Calculated properties

Calculations on trigonal TaZr2Si9C12 [P31m] with WC (remark: doubtful) yield a mean density of states in a window of roughly ±0.4 eV centred on E_F of 0.172 states/eV per atom. Calculations on a sheet of HfTaSSe3 [Cm] (2 layers) with vdW-DF yield a workfunction of 5.01 eV. With r2SCAN meta-GGA, we obtain for the (11-20) surface of In3NPSb [P3m1] (4.0 Å film) a VBM depth below vacuum of 5.34 eV. Calculations on C substituting for N (C_N) (site 3 of 4) in triclinic NbTaAl2N4O2 [P1] (1 in 12) with MACE-MPA-0 (machine-learned potential) yield a substitution energy E_sub of 2.71 eV. Calculations on Sc substituting for Hf in C15 HfW2 [Fd-3m] (1 in 8) with DFT (PBE) yield a mean density of states in a window of roughly ±0.4 eV centred on E_F of 0.505 states/eV per atom. With DFT (PBEsol), we obtain for the (11-20) face of trigonal ordered CdSe0.5Te0.5 [P3m1] (11.0 Å film) (remark: doubtful: it includes the strain energy of another functional's geometry) a surface energy γ of 0.24 J/m^2. With rSCAN, we obtain for L10 FeNi [P4/mmm] a mean density of states in a window of roughly ±0.4 eV centred on E_F of 0.571 states/eV per atom, a spin polarization ratio near the Fermi energy of -55.44 % and a maximum local spin moment of 2.855 μ_B. In experiments on Fe0.5Ni0.5 (alloy, Fm-3m), the ordered moment is 2.6 μB (for Fe, neutron diffraction and magnetometry). Calculations on the (001) face of tetragonal Ni4ZrAs2 [P4_2/mnm] (7.4 Å film) with WC (remark: doubtful: it includes the strain energy of another functional's geometry) yield a surface energy γ of 1.96 J/m^2. Calculations on trigonal ordered InTe0.5Se0.5 [P3m1] with SevenNet-0+D3(BJ) (machine-learned potential) yield a formation enthalpy of -0.37 eV/atom. With PET-MAD-S 1.6 (machine-learned potential), we obtain for a neutral Au vacancy (V_Au) in L12 AuCu3 [Pm-3m] (32-atom cell, Cu-rich) a ΔE_f of 1.68 eV. With DFT (PBEsol), we obtain for rhombohedral GaScO3 [R-3] a mass per unit volume of 4.721 g/cm3, a mean NN distance of 1.948 angstrom, a lattice constant a of 5.175 angstrom, a c-axis length of 14.80 angstrom, a mean interatomic distance between gallium and its 3 nearest neighbouring atoms of 1.908 angstrom and a mean interatomic distance between scandium and its 3 nearest neighbouring atoms of 2.109 angstrom. Calculations on W2MoS4Se2 [Cm] with MACE-MPA-0+D3(BJ) (machine-learned potential) (remark: without LO-TO splitting) yield a maximum zone-center phonon frequency (no LO-TO splitting) of 431 cm^-1. Calculations on trigonal Cu4NaS2O2 [P3m1] with DFT (PBE) yield an average volume per atom of 14.5 Å³/atom. Calculations on the (001) face of rock-salt hafnium carbide [Fm-3m] (7.0 Å film) with rVV10 (remark: doubtful: it includes the strain energy of another functional's geometry) yield a surface energy γ of 1.99 J/m^2. Experiment gives HfC (phase not stated) a mean surface energy of 1.825 J/m² (1773 K, multiphase equilibrium). Calculations on the (100) face of orthorhombic MoNb [Cmmm] (12.8 Å film) with DFT (PBEsol) yield a mean density of states in a window of roughly ±0.2 eV centred on E_F of 0.958 states/eV per atom. With PET-OMat-S (machine-learned potential), we obtain for the (0001) face of hexagonal lutetium (Lu) [P6_3/mmc] (21.9 Å film) a surface energy γ of 0.87 J/m^2. Calculations on triclinic Si3GeN4O2 [P1] with DFT (PBE) yield a mass per unit volume of 3.214 g/cm3, a mean NN distance of 1.692 angstrom, a lattice constant a of 4.963 angstrom, a cell length b of 5.333 angstrom, a c-axis length of 5.345 angstrom and a mean interatomic distance between germanium and its 4 nearest neighbouring atoms of 1.826 angstrom. Calculations on a neutral Co vacancy (V_Co) in monoclinic Al8Co4Hf [C2/m] (26-atom cell) with DFT (PBEsol) yield an average outward breathing displacement of the defect's nearest neighbours of 0.000 angstrom and a displacement d_max of the most displaced host atom of 0.076 angstrom. With MACE-MPA-0 (machine-learned potential), we obtain for PbSrSn2O6 [P4/mmm] an average volume per atom of 13.9 Å³/atom. With DFT (PBEsol), we obtain for the (100) face of tetragonal strontium lanthanum gallate (SrLaGaO4) [I4mm] (5.8 Å film) a VBM depth below vacuum of 4.30 eV. Calculations on Zr2GeSiO8 [I-4] with DFT (PBE) yield a polycrystalline shear modulus in the Voigt-Reuss-Hill approximation of 87.02 GPa, a Hill-averaged Young's modulus of 229.5 GPa, an elastic tensor component C11 of 386.7 GPa, an elastic tensor component C12 of 178.2 GPa, an elastic tensor component C13 of 131.3 GPa and an elastic tensor component C33 of 282.7 GPa. With DFT-LDA, we obtain for rhombohedral ordered Ga0.8Al0.2P [R3m] an electron effective mass m* of 0.33 m_0. Calculations on the (100) face of monoclinic scandium aluminate (ScAlO3) [C2/m] (10.6 Å film) with DFT (PBEsol) yield an E_vac − E_CBM of 4.54 eV. Calculations on a neutral Se vacancy (V_Se) (next to 1 Ga and 2 In) in a sheet of ordered In0.5Ga0.5Se (48-atom cell, from the pure elements) with DFT-LDA (remark: doubtful: it includes the strain energy of another functional's geometry) yield a ΔE_f of 1.83 eV.